Calculated properties

[GW (G0W0@HSE06)] AgIn2AsTe2 in I-4m2: computed bandgap energy = 0.74 eV
[r2SCAN meta-GGA] SrPdAu in Imma: EFG V_zz (Au) = -29.8 ×10²¹ V/m², η of the EFG at Au = 0.05, Au NQCC (absolute value) = 394 MHz, highest NQR transition frequency for Au = 197 MHz
[GW (G0W0@HSE06)] Cd2Sn2Sb3As in C2: computed bandgap energy = 0.16 eV
[r2SCAN+SOC] CrRh5Pt2 in I4/mmm: Cr orbital moment for magnetization along the c axis = 0.019 μB, Pt orbital moment for magnetization along the c axis = 0.041 μB, chromium orbital moment m_orb for S ∥ a = 0.011 μB, platinum orbital moment m_orb for S ∥ a = 0.061 μB
[r2SCAN meta-GGA] Sr3Al2TiO9 in P-3m1: Curie temperature = 156 K
[r2SCAN meta-GGA] MnAuSn2 in P-3m1: EFG V_zz (Au) = -9.81 ×10²¹ V/m², η of the EFG at Au = 0.00
[r2SCAN+SOC] ZrMnSi2 in Immm: magnetocrystalline anisotropy constant = 0.044 MJ/m³, magnetocrystalline anisotropy energy = 0.016 meV per magnetic atom
[r2SCAN+SOC] Fe2CoNi3 in Cmmm: iron orbital moment m_orb for S ∥ a = 0.053 μB, Fe orbital moment for magnetization along the b axis = 0.052 μB
[r2SCAN meta-GGA] amorphous Co68Ga20Zr12 (remark: a learned potential made the glass; the density missed its lab check): mean coordination by solid-angle shells = 12.285, mean bond length by solid-angle shells = 2.627 Å
[r2SCAN+SOC] SrAl2Se4 in Cccm, CB electrons: peak τ-scaled power factor σS²/τ at 600 K = 36 ×10¹⁰ W/(m K² s), peak τ-scaled power factor σS²/τ at 900 K = 51 ×10¹⁰ W/(m K² s)
[HSE06 hybrid DFT] Sc2W3O12 in Pbcn, holes (remark: The holes are so heavy that they may hop rather than move in bands, which the calculation assumes): peak τ-scaled power factor σS²/τ at 600 K = 8.7 ×10¹⁰ W/(m K² s), peak τ-scaled power factor σS²/τ at 900 K = 9.4 ×10¹⁰ W/(m K² s)
[r2SCAN meta-GGA] CrFeRuGa in Imm2: resistivity–mean free path product along the worst axis = 14.8 ×10⁻¹⁶ Ω m², spin polarization of the current = 11 %